Simulation summary

[SevenNet-l3i5 (machine-learned potential)] Nb2CoPtGe2 in Pmc21: bulk modulus B0 = 193 GPa
[GGA-PBEsol] CsLiMgS2 in I-4m2: bulk modulus B0 = 28 GPa
[r²SCAN] Cr2NbMoN4 in P3m1: bulk modulus B0 = 350 GPa
[PET-OMat-S (machine-learned potential)] CaLaNi4Ge2 in P-6m2: bulk modulus B0 = 81 GPa
[HISS] Ti2NiPtGe2 in P-4m2: bulk modulus B0 = 178 GPa
[PET-OMat-S (machine-learned potential)] Mg5MnPt6 in Immm: bulk modulus B0 = 128 GPa
[PET-OMat-S (machine-learned potential)] Ta4Mn5NbNi2 in C2/m: bulk modulus B0 = 211 GPa
[GGA-PBEsol] RuBi2 in Pnnm: bulk modulus B0 = 106 GPa